{"compound": "famatinite Cu3SbS4", "method": "r2SCAN", "compression modulus [GPa]": 77}
{"compound": "CdK4As2", "space_group": "R-3m, No. 166", "method": "r2SCAN+rVV10", "compression modulus [GPa]": 17}
{"compound": "Cs2WSe4", "space_group": "Pnma", "method": "r2SCAN+rVV10", "compression modulus [GPa]": 16}
{"compound": "AgCaF3", "space_group": "R3c, No. 161", "method": "r2SCAN", "compression modulus [GPa]": 62}
{"compound": "Ga3IrEu2", "space_group": "Cm, No. 8", "method": "r2SCAN", "compression modulus [GPa]": 55}
{"compound": "Th2Fe17", "space_group": "R-3m", "method": "r2SCAN", "compression modulus [GPa]": 139}
{"compound": "Pr3Re2N6", "space_group": "I4/mmm", "method": "r2SCAN", "compression modulus [GPa]": 213}
{"compound": "Heusler SnMnRh2", "space_group": "Fm-3m, No. 225", "method": "r2SCAN", "compression modulus [GPa]": 187}
{"compound": "RbZr5Te8", "space_group": "C2/m", "method": "r2SCAN+rVV10", "compression modulus [GPa]": 42}
{"compound": "Co2PuB2", "space_group": "I4/mmm, No. 139", "method": "r2SCAN", "compression modulus [GPa]": 143}
{"compound": "InZn2AgTe4", "space_group": "I-4, No. 82", "method": "r2SCAN+rVV10", "compression modulus [GPa]": 49}
{"compound": "Ga2Ni2Si", "space_group": "P-3m1, No. 164", "method": "r2SCAN", "compression modulus [GPa]": 159}
{"compound": "W3Bi17O34", "space_group": "P1, No. 1", "method": "r2SCAN+U+rVV10", "compression modulus [GPa]": 60}
{"compound": "Ga4In2O9", "space_group": "P-3c1, No. 165", "method": "r2SCAN", "compression modulus [GPa]": 211}
{"compound": "layered RhLiO2", "method": "r2SCAN", "compression modulus [GPa]": 135}
{"compound": "V3(PO4)4", "space_group": "P21/c", "method": "r2SCAN+U", "compression modulus [GPa]": 53}